Computed values

Q: What does PBEsol on r2SCAN+rVV10 geometries give for a polar Pca2_1 ZrO₂(001) slab between the (110) faces of two molybdenum electrodes shorted together (8 cation planes thick, bcc Mo strained to fit the film, abrupt single-domain model, polarization counted from cubic fluorite, with 1/2 O removed for each outermost cation at its top interface, polarized toward the top interface) (remark: not checked against measurements)?
A: The change in electron barrier height at the top interface relative to the stoichiometric interface is -0.31 eV.

Q: What does a mean-field microkinetic model on RPBE//rev-vdW-DF2 (worse than guessing on published processes) give for thermal ALD of TiSi₂ from Ti(C₆H₆)₂ with successive SiCl₄ and H₂ doses, on the (021) face (a < c < b) of C49-TiSi₂ terminated by Si (doses: 10 Pa for 2 s then 100 Pa for 10 s then 100 Pa for 10 s, with 5 s purges) (remark: this model missed its lab check; growth from the precursor alone may be false; the model has no sink for the precursor's carbon, so any that stays limits growth; no growth of TiSi2; that may be false, as this functional puts deposition too far uphill)?
A: The net areal density of Si atoms added per cycle at 400 °C is 0.00 atoms/nm² and the net areal density of Ti atoms added per cycle at 400 °C is 0.00 atoms/nm².

Task: estimate the PBEsol result for a complex of nitrogen at an interstitial site and an aluminum monovacancy in Al₃Ti (titanium trialuminide) (I4/mmm, no. 139) (D0_22 phase, vacant Al 4d site) (remark: not checked against measurements).
Answer: E_f − E_f,min for N sites, Al-rich limit bounded by zero native defect formation energy 2.02 eV, E_f − E_f,min for N sites, Ti-rich limit bounded by zero native defect formation energy 1.40 eV and ΔEf relative to the most stable N site (midpoint chemical potentials) 1.71 eV

Q: What does r2SCAN+rVV10 give for the tetragonal polymorph of HfO₂ (P42/nmc) with 3.12% of its cation sites taken by La and 3.12% by P (unstressed, disorder represented by a single Hf₃₀LaPO₆₄ quasirandom cell) (remark: the tetragonal cell is distorted, and is tetragonal only on average)?
A: The mean Z* of La is 4.21 e, the mean Z* of Hf is 5.23 e, the mean Z* of P is 4.05 e and the mean Z* of O is -2.58 e.

Q: What does HSE06 on r2SCAN geometries give for an O atom (bonded to 1 In and 2 Ga; 3.94 Å from the defect) at an O vacancy holding one H (charge +1; as H on metal; the missing O was bonded to 1 In and 2 Ga; nearest metals Ga at 1.7 Å, In at 2.1 Å, Ga at 2.3 Å, Ga at 3.2 Å and Ga at 3.4 Å) in amorphous InGaO_x (In/Ga = 1/5) (remark: such values missed their lab check; a learned potential made the glass; the sign means little, as η is near 1)?
A: The ¹⁷O quadrupole coupling constant (C_Q) is -5.05 MHz.

Task: estimate the r2SCAN result for an Pd atom inserted into amorphous Ta₅₀C₂₅N₂₅ (initially placed in the largest voids and relaxed, averaged over sites) (remark: this method missed its lab check; a learned potential made the glass; the glass settled further at some sites; single hops understate the barrier to diffusion).
Answer: lowest single-hop migration barrier 1.78 eV and solution energy at the transition state of the lowest-barrier hop (bulk Pd reference) 2.23 eV

Q: What does transition-state theory on PBEsol with r2SCAN+rVV10's prefactor give for isolated Fe(ads) at step B (triangular microfacet) of Ir(111) (remark: the same calculation in r2SCAN+rVV10 missed its lab check on barriers)?
A: The hopping rate per path for step descent at 25 °C is 70000 s⁻¹, the hopping rate per path for step descent at 100 °C is 2.3e+06 s⁻¹, the hopping rate per path for step descent at 250 °C is 1.3e+08 s⁻¹ and the hopping rate per path for step descent at 400 °C is 1.2e+09 s⁻¹.

Task: estimate the PBEsol ΔSCF on r2SCAN+rVV10 geometries result for an O atom (in ClH2NOV; bonded to V; accepting 2 H bonds from O) of the adsorbed product of the step O-VOCl2* + NH3 → O-VOCl(NH2)* + HCl (earlier: VOCl3 binds at O-H and loses Cl as HCl) on SiO₂(101) (α-cristobalite, single SiOH: 4.9 nm⁻²) (coverage 0.61 × 10¹⁴ cm⁻²) (remark: not checked against measurements; the product may have lower forms).
Answer: ΔBE(O 1s) vs. O bonded to V in VOCl₃(g) -1.11 eV

Q: What does CCSD(T)//ωB97X-D3(BJ) give for the gas-phase ion-pair formation e⁻ + Ta(SiH3)Cl4 → Ta(SiH3)Cl3⁺ + Cl⁻ + e⁻ (remark: not checked against measurements)?
A: The thermochemical threshold Eth(0 K) is 7.44 eV.

Task: estimate the r2SCAN-D4//ωB97X-D3(BJ) result for the reactant complex of the gas-phase protolysis WO(CH3O)Cl3 + CH3OH → WO(CH3O)2Cl2 + HCl (singlet) (remark: not checked against measurements).
Answer: enthalpy at 298 K with respect to the infinitely separated reactants -67.3 kJ mol⁻¹

Q: What does HSE06 give for a complex of a lanthanum atom occupying a zirconium lattice site and a nitrogen atom occupying an oxygen lattice site in HfZrO₄ (HZO) (Pc, no. 7) (ordered alloy, lowest-energy configuration for each charge state) (remark: not checked against measurements)?
A: The change in charged-state formation energy at EF = VBM, q = +2, hydrostatic ΔV/V = -1.5% is 365 meV, the change in charged-state formation energy at EF = VBM, q = +2, hydrostatic ΔV/V = +1.5% is -364 meV, the strain-induced shift in formation energy under -2% in-plane biaxial strain on (001), q = +2, EF = E_VBM is 774 meV, the strain-induced shift in formation energy under +2% in-plane biaxial strain on (001), q = +2, EF = E_VBM is -773 meV, the change in defect formation energy at -1% strain under uniaxial stress along [100], charge state +2, Fermi level at the VBM is 83 meV and the change in defect formation energy at +1% strain under uniaxial stress along [100], charge state +2, Fermi level at the VBM is -81 meV.

Task: estimate the r2SCAN ΔSCF on r2SCAN+rVV10 geometries result for a surface O atom (bonded to Ta, and to Al of the adsorbate; 1.2 Å below the adsorbate-free surface's top heavy atom) beside the adsorbed product of the step O-AlEt2* + H2O → O-AlEt(OH)* + C2H6 (earlier: AlEt3 monomer binds at O-H and loses Et as C2H6) on amorphous Ta₂O₅ surface at a coverage of 4.7 OH per nm² (coverage 0.79 × 10¹⁴ cm⁻²) (remark: its lab check passed, but had no case like this; one small patch, and a learned potential made the glass; the surface is metastable, as it has a lower form; the product may have lower forms).
Answer: O 1s binding energy (referenced to the vacuum level of the adsorbate-free surface, calibrated to one measured line) 534.66 eV, binding energy offset of the oxygen 1s photoemission peak from the substrate's own peak -0.57 eV, initial-state part of BE(O 1s) − BE(substrate O 1s) -0.87 eV and final-state term of ΔEB(O 1s) relative to the substrate peak 0.30 eV

Q: What does HSE06 on r2SCAN geometries give for an O atom (bonded to 3 Ga; 3.65 Å from the defect) at interstitial H (charge -1; as H on metal; nearest metals Zn at 1.7 Å, Zn at 1.7 Å, Zn at 3.2 Å, Ga at 3.3 Å and Ga at 3.3 Å) in amorphous GaZnO_x (Ga/Zn = 1/1) (remark: such values missed their lab check; a learned potential made the glass; usually not the lowest form at this charge)?
A: The ¹⁷O quadrupole coupling constant (C_Q) is 5.56 MHz.

Task: estimate the DD-PBE0 on HSE06 geometries result for a complex of a silicon atom occupying a germanium lattice site and a germanium monovacancy in rutile germanium dioxide (charge -3, spin 1/2, about C1 symmetry, nucleus: Ge with 6 O at 1.88 to 1.93 Å, 3.16 Å from the atom with the most spin) (remark: the isotropic part lacks core polarization).
Answer: a_iso(⁷³Ge) 2.05 MHz and ⁷³Ge axial hyperfine parameter b (defined by A∥ = a + 2b) -0.10 MHz

Task: estimate the r2SCAN result for an O atom (bonded to 2 In and 1 Zn; 3.43 Å from the defect) at an O vacancy holding one H (charge -1; as H on metal; the missing O was bonded to 3 In and 1 Zn; nearest metals In at 1.8 Å, In at 2.3 Å, Zn at 2.7 Å, In at 3.7 Å and In at 3.8 Å) in amorphous InZnO_x (In/Zn = 2/1) (remark: such values missed their lab check; a learned potential made the glass; it may ionize in a larger cell; metals trap two of the electrons, and in HSE06 such forms are almost never as stable as charge +1).
Answer: ¹⁷O quadrupole coupling constant (C_Q) 4.97 MHz and η (EFG) 0.24

Task: estimate the r2SCAN result for an O atom (bonded to 2 Ga and 1 Zn; 3.06 Å from the defect) at interstitial H (charge -1; as a hydroxyl; nearest metals Ga at 2.5 Å, Zn at 2.6 Å, Ga at 2.7 Å, Zn at 2.7 Å and Zn at 2.9 Å) in amorphous GaZnO_x (Ga/Zn = 2/1) (remark: such values missed their lab check; a learned potential made the glass; metals trap two of the electrons; includes a lasting rearrangement of the glass).
Answer: ¹⁷O quadrupole coupling constant (C_Q) 4.90 MHz and η (EFG) 0.62

Task: estimate the TASK result for the Si-substituted Al dangling bond (three N back-bonds) near the Si₃N₄/polar Al₀.₂₅Ga₀.₇₅N interface (Al₀.₂₅Ga₀.₇₅N side of interface 1 with Si₃N₄ (Al₀.₂₅Ga₀.₇₅N(0001), metal polarity), distance 0.7 Å) (remark: one site in one model; shallow levels aren't counted; the defect moves or rebonds away from this site).
Answer: energetically favoured charge state with EF at the top of the Al₀.₂₅Ga₀.₇₅N valence band 2 e and thermodynamically stable charge state at EF = E_CBM in Al₀.₂₅Ga₀.₇₅N 0.00 e

Q: What does RPBE//r2SCAN+rVV10 give for the removal of one surface atom as NO(g) on initially bare ZrN(100), after replacing 9.5 N per nm² by O (0.84 nm² cell) (remark: not checked against measurements; an upper bound)?
A: The removal energy at the easiest site found, with any ligands taken from the surface is 8.30 eV.

Task: estimate the binary-encounter-Bethe (BEB) theory on G0W0 levels//ωB97X-D3(BJ) result for gaseous TiF2(NMe2)2 (name: bis(dimethylamido)difluorotitanium) (remark: not checked against measurements).
Answer: peak value of the total electron ionisation cross-section Q_ion 22.5 Å² and position of the maximum in the electron ionisation cross-section 84 eV

Q: What does RPBE on r2SCAN geometries give for an Ta atom inserted into amorphous Ni₅₅W₄₅ (initially placed in the largest voids and relaxed, averaged over sites) (remark: not checked against measurements; a learned potential made the glass)?
A: The solution energy referenced to bulk Ta is 0.01 eV and the solution energy at the transition state of the lowest-barrier hop (bulk Ta reference) is 2.30 eV.

Task: estimate the PBEsol on r2SCAN+rVV10 geometries result for a free-standing (001) slab of antipolar orthorhombic (Pbca) HfO₂ with 6 cation layers (indexing cell 10.0 Å × 5.2 Å × 5.0 Å, O-to-NH substitution density of 2 per 52 Å² per side) (remark: not checked against measurements; the bare film is only metastable).
Answer: energy per O-to-NH exchange on the clean film by reaction with NH₃ and loss of H₂O (products minus reactants) 0.549 eV

Task: estimate the HISS result for a regular Ga atom (as a self-trapping site) near the interface of amorphous Al2O3 on amorphous InGa3Zn2O8 (4-coordinated site (all O) in amorphous InGa₃Zn₂O₈, 4.1 Å away from interface 1) (remark: one site in one model; shallow levels aren't counted).
Answer: only stable charge state within the gap of amorphous InGa₃Zn₂O₈ 0.00 e

Q: What does r2SCAN give for a regular C-C bond with added 2 H near the interface of SiO2 on the polar faces of 4H-SiC (model 4) (1.1 Å into the 4H-SiC from interface 1, the Si face, (0001), of 4H-SiC against SiO2) (remark: one site in one model; not checked against measurements)?
A: The energy released on binding 2 free H atoms at constant charge -1 is 4.56 eV.

Q: What does r2SCAN give for the F–F complex, with each F sitting off-centre in its own Ru vacancy, in Ru (ruthenium) (P6₃/mmc, no. 194) (periodic simulation cell of 96 sites) (remark: the two sharing one site, which wasn't tried, may be lower)?
A: The F–F distance in the lowest-energy configuration found is 2.22 Å.